Calculated properties

formula & symmetry & case & functional & superconducting temperature by isotropic Eliashberg theory [K] & experimental value \\
\hline
Zr2RuGa3 & Pm & - & isotropic Eliashberg theory in r2SCAN & 5.8 & - \\
pyrite-type copper diselenide & - & - & isotropic Eliashberg theory in r2SCAN & 2.0 & superconducting temperature = 2.4 K (pyrite, synthesized under high pressure) \\
CaNi4P2 & P42/mnm & - & isotropic Eliashberg theory in r2SCAN & 0.0 & - \\
Ti8ON3 & C2/m & - & isotropic Eliashberg theory in r2SCAN & 9.2 & - \\
YCuAs$_2$ & P4/nmm, #129 & - & isotropic Eliashberg theory in PBEsol & 0.2 & - \\
ZrMoP & P$\bar{6}$2m, #189 & - & isotropic Eliashberg theory in r2SCAN & 0.0 & - \\
Tb$_3$ReB$_7$ & Cmcm, #63 & - & isotropic Eliashberg theory in r2SCAN & 2.7 & - \\
Li$_3$ZnAl$_2$ & I4$_1$/amd, #141 & spin-orbit: if heavy & isotropic Eliashberg theory in r2SCAN & 0.0 & - \\